{"compound": "amorphous Hf2P2O9 on GaN", "method": "r2SCAN with hybrid band edges", "remark": "a learned potential made the glass", "VBO (GaN − Hf₂P₂O₉) [eV]": 1.75}
{"compound": "Ba₄Ta₂O₉ (101̄2) covered by HfSiO₄ (100)", "method": "r2SCAN+rVV10 with HSE06 band edges", "VBO (HfSiO₄ − Ba₄Ta₂O₉) [eV]": -0.920, "CBO (HfSiO₄ − Ba₄Ta₂O₉) [eV]": 0.770}